First-principles data

tetragonal tungsten phosphide (#109) | r2SCAN | ab-plane ρ × λ 11.12 10⁻¹⁶ Ω m² | ρλ along the c-axis 9.383 10⁻¹⁶ Ω m²
tetragonal GaHf₄Si (#97) | PBEsol | ab-plane ρ × λ 18.61 10⁻¹⁶ Ω m² | ρλ along the c-axis 9.579 10⁻¹⁶ Ω m² | isotropic Poisson ratio (VRH) 0.237 | longitudinal sound velocity vl (polycrystalline) 4.589 km s⁻¹ | transverse acoustic velocity vT in polycrystalline form 2.695 km s⁻¹ | Debye temperature from elastic constants 335.4 K
tetragonal ordered LuW₀.₅Mo₀.₅ (#99) | r2SCAN | ab-plane ρ × λ 10.87 10⁻¹⁶ Ω m² | ρλ along the c-axis 17.80 10⁻¹⁶ Ω m²
Ta2VC3 (P-3m1) | PBEsol | ab-plane ρ × λ 8.787 10⁻¹⁶ Ω m² | ρλ along the c-axis 9.030 10⁻¹⁶ Ω m² | isotropic Poisson ratio (VRH) 0.229 | longitudinal sound velocity vl (polycrystalline) 7.167 km s⁻¹ | transverse acoustic velocity vT in polycrystalline form 4.249 km s⁻¹ | Debye temperature from elastic constants 644.9 K
D022 Ni₃V (#139) | PBEsol | ab-plane ρ × λ 11.96 10⁻¹⁶ Ω m² | ρλ along the c-axis 11.33 10⁻¹⁶ Ω m²
ZrNiP (P-6m2) | r2SCAN | ab-plane ρ × λ 12.06 10⁻¹⁶ Ω m² | ρλ along the c-axis 10.43 10⁻¹⁶ Ω m²
rhombohedral Si₃C (#160), at 10 GPa | PBEsol | ab-plane ρ × λ 10.44 10⁻¹⁶ Ω m² | ρλ along the c-axis 12.30 10⁻¹⁶ Ω m²
tetragonal Au₃Ni (#139) | r2SCAN | ab-plane ρ × λ 9.309 10⁻¹⁶ Ω m² | ρλ along the c-axis 8.953 10⁻¹⁶ Ω m²
rhombohedral ZnPdSrBa (#160) | PBEsol | ab-plane ρ × λ 26.52 10⁻¹⁶ Ω m² | isotropic Poisson ratio (VRH) 0.323 | longitudinal sound velocity vl (polycrystalline) 2.615 km s⁻¹ | transverse acoustic velocity vT in polycrystalline form 1.337 km s⁻¹ | Debye temperature from elastic constants 137.7 K
trigonal Zn₂Rh₃Sb (#164) | PBEsol | ab-plane ρ × λ 14.40 10⁻¹⁶ Ω m² | ρλ along the c-axis 14.18 10⁻¹⁶ Ω m² | isotropic Poisson ratio (VRH) 0.388 | longitudinal sound velocity vl (polycrystalline) 4.855 km s⁻¹ | transverse acoustic velocity vT in polycrystalline form 2.079 km s⁻¹ | Debye temperature from elastic constants 288.0 K
tetragonal Ni₂ZrSc (#123), on the lattice of ScZrRu2 | r2SCAN | ab-plane ρ × λ 8.111 10⁻¹⁶ Ω m² | ρλ along the c-axis 8.862 10⁻¹⁶ Ω m²
ZrNbSi2As2 (P4mm) | PBEsol | ab-plane ρ × λ 17.64 10⁻¹⁶ Ω m² | ρλ along the c-axis 66.03 10⁻¹⁶ Ω m² | isotropic Poisson ratio (VRH) 0.227 | longitudinal sound velocity vl (polycrystalline) 6.574 km s⁻¹ | transverse acoustic velocity vT in polycrystalline form 3.909 km s⁻¹ | Debye temperature from elastic constants 504.1 K
rhombohedral ZnAgPdBa (#160) | r2SCAN | ab-plane ρ × λ 15.45 10⁻¹⁶ Ω m² | ρλ along the c-axis 43.64 10⁻¹⁶ Ω m²
B8 aluminum arsenide | PBEsol | ab-plane ρ × λ 27.95 10⁻¹⁶ Ω m² | ρλ along the c-axis 22.08 10⁻¹⁶ Ω m²
SrAlPt2Sn (I-4m2) | PBEsol | ab-plane ρ × λ 9.761 10⁻¹⁶ Ω m² | ρλ along the c-axis 20.76 10⁻¹⁶ Ω m² | isotropic Poisson ratio (VRH) 0.371 | longitudinal sound velocity vl (polycrystalline) 3.779 km s⁻¹ | transverse acoustic velocity vT in polycrystalline form 1.713 km s⁻¹ | Debye temperature from elastic constants 207.8 K
rhombohedral ZnNiAuLa (#160) | r2SCAN | ab-plane ρ × λ 11.44 10⁻¹⁶ Ω m² | ρλ along the c-axis 18.95 10⁻¹⁶ Ω m²